Simulation summary

- Fe2Al (P-3m1): r2SCAN+rVV10 crystal density 6.30 g/cm³, atomization energy per atom 4.66 eV/atom, N(E_F) 0.917 per eV per atom
- monoclinic SnZn3Se5 (Pm, No. 6): r2SCAN+rVV10 crystal density 5.52 g/cm³, energy above the convex hull of competing phases 22 meV/atom, atomization energy per atom 3.13 eV/atom, N(E_F) 0.01 per eV per atom
- Ru2O3(SO3) (P-1): r2SCAN+rVV10 crystal density 5.04 g/cm³, energy above the convex hull of competing phases 110 meV/atom, atomization energy per atom 4.84 eV/atom
- rhombohedral PO2 (R3m, No. 160): r2SCAN+rVV10 crystal density 2.46 g/cm³, atomization energy per atom 5.01 eV/atom [measured: PO2 (orthorhombic): density = 2.539 g/cm³ (293 K)]
- monoclinic SnZnSe2 (Pm, No. 6): r2SCAN+rVV10 crystal density 5.58 g/cm³, energy above the convex hull of competing phases 39 meV/atom, atomization energy per atom 3.25 eV/atom
- cubic Fe8CaAs24 (Pm-3, No. 200), spin polarization neglected: DFT (r2SCAN) crystal density 6.72 g/cm³, atomization energy per atom 3.41 eV/atom, N(E_F) 0.849 per eV per atom
- YIF8 (P21): r2SCAN+rVV10 crystal density 3.87 g/cm³, energy above the convex hull of competing phases 59 meV/atom, atomization energy per atom 4.08 eV/atom
- cubic Ir3MnNb12 (Fm-3, No. 202): DFT (r2SCAN) crystal density 10.64 g/cm³, energy above the convex hull of competing phases 2 meV/atom, atomization energy per atom 6.73 eV/atom, N(E_F) 0.62 per eV per atom
- orthorhombic GaInO2 (Amm2, No. 38): r2SCAN+rVV10 crystal density 6.19 g/cm³, energy above the convex hull of competing phases 53 meV/atom, atomization energy per atom 4.53 eV/atom, N(E_F) 0.06 per eV per atom
- triclinic TaHf2MnN5 (P1, No. 1): DFT (r2SCAN) crystal density 9.68 g/cm³, energy above the convex hull of competing phases 21 meV/atom, atomization energy per atom 6.75 eV/atom
- monoclinic In2SiS5 (C2/m, No. 12), spin polarization neglected: r2SCAN+rVV10 crystal density 3.88 g/cm³, atomization energy per atom 3.88 eV/atom
- hexagonal ZnCoB (P6/mmm, No. 191): DFT (r2SCAN) crystal density 6.36 g/cm³, energy above the convex hull of competing phases 322 meV/atom, atomization energy per atom 4.00 eV/atom, N(E_F) 0.13 per eV per atom
- rhombohedral AgPt3O (R-3m, No. 166): DFT (r2SCAN) crystal density 16.30 g/cm³, energy above the convex hull of competing phases 286 meV/atom, atomization energy per atom 4.50 eV/atom, N(E_F) 0.69 per eV per atom
- tetragonal SnMgLa2Te6 (P4mm, No. 99): r2SCAN+rVV10 crystal density 6.35 g/cm³, energy above the convex hull of competing phases 46 meV/atom, atomization energy per atom 4.08 eV/atom, N(E_F) 0.14 per eV per atom
- monoclinic WVN3 (C2/c, No. 15): DFT (r2SCAN) crystal density 9.04 g/cm³, energy above the convex hull of competing phases 155 meV/atom, atomization energy per atom 6.07 eV/atom, N(E_F) 0.33 per eV per atom
- tetragonal Nb2RuO6 (I4/mmm, No. 139): DFT (r2SCAN) crystal density 7.09 g/cm³, energy above the convex hull of competing phases 354 meV/atom, atomization energy per atom 6.11 eV/atom, N(E_F) 0.25 per eV per atom